β-Si3N4(0001) surface with 6.0 NH2 and 6.0 NH groups per nm², surface N atom (bonded to H and Si, and to 2 B of the adsorbate; donating an H bond to N; level with the adsorbate-free surface's top heavy atom) beside the adsorbed product of the step N-H* + B2H6 → N-B2H5* + H2, adsorbed at an areal density of 0.67/nm² by r2SCAN on r2SCAN+rVV10 geometries (remark: the product may have lower forms) → Bader charge of N (ground state) -2.06 e, Bader charge of N (with the core hole, counting its charge) -1.65 e
bare Rh(111), N atom (bonded to 2 C and Zr, and to Rh of the surface; one of 3 alike) of intact adsorbed ZrCp(NMe2)3, coverage 1.01 per nm² by r2SCAN on r2SCAN+rVV10 geometries → Bader charge of N (ground state) -1.17 e, Bader charge of N (with the core hole, counting its charge) -1.18 e, adsorbate's gain of Bader electrons with the core hole (which overstates the charge transfer) 0.69
alpha-GaN, oxygen-on-nitrogen substitution paired with a phosphorus-on-nitrogen substitution (O_N–P_N), q = +1 by DFT-r2SCAN → Bader charge of N (one atom 3.9 Å from the defect's centre) -1.62 e, Bader charge of N (mean over 2 atoms 4.2 Å from the defect's centre) -1.61 e, Bader charge of N (mean over 2 atoms 4.5 Å from the defect's centre) -1.61 e
bare Ru(0001), N atom (in C6H18N3Ti; bonded to 2 C and Ti) of the adsorbed product of the step Ti(NMe2)4 → Ti(NMe2)3* + NMe2*, coverage 0.99 per nm² by r2SCAN on r2SCAN+rVV10 geometries (remark: the product may have lower forms) → Bader charge of N (ground state) -1.26 e
amorphous HfO2 with a surface OH density of 6.7 nm⁻², N atom (in C8H25N4Zr; bonded to 2 C and Zr; one of 2 alike) of reacted Zr(NMe2)4 (turned into C8H25N4Zr (with H from the slab, on Hf and O)), adsorbed at an areal density of 0.84/nm² by r2SCAN on r2SCAN+rVV10 geometries (remark: one small patch, and a learned potential made the glass; other products may be lower) → Bader charge of N (ground state) -1.29 e, Bader charge of N (with the core hole, counting its charge) -1.21 e, adsorbate's gain of Bader electrons with the core hole (which overstates the charge transfer) 0.16, range of the initial-state N 1s shifts over the like atoms (highest less lowest) 0.08 eV
Cu2O in Pn-3m, N on O's site next to interstitial H, charge 0, atom: N with 1 H at 1.05 Å and 4 Cu at 1.84 to 1.92 Å, part of the defect by DFT-r2SCAN → Bader charge of N (ground state) -1.27 e
α-cristobalite SiO2(101) with 4.9 single silanols per nm², N atom (in C4H14N3Sn; bonded to 2 H and Sn; accepting an H bond from O) of the adsorbed product of the step O-Sn(NMe2)3* + NH3 → O-Sn(NH2)(NMe2)2* + HNMe2 (earlier: Sn(NMe2)4 binds at O-H and loses NMe2 as HNMe2), coverage 0.61 per nm² by r2SCAN on r2SCAN+rVV10 geometries (remark: the product may have lower forms) → Bader charge of N (ground state) -1.34 e, Bader charge of N (with the core hole, counting its charge) -1.27 e, adsorbate's gain of Bader electrons with the core hole (which overstates the charge transfer) 0.15
bare, unpassivated (10-10) AlN, surface N atom (bonded to 3 Al, and to Hf of the adsorbate; level with the adsorbate-free surface's top heavy atom; one of 2 alike) beside intact adsorbed HfCl4, adsorbed at an areal density of 1.08/nm² by r2SCAN on r2SCAN+rVV10 geometries → Bader charge of N (ground state) -2.13 e, Bader charge of N (with the core hole, counting its charge) -1.64 e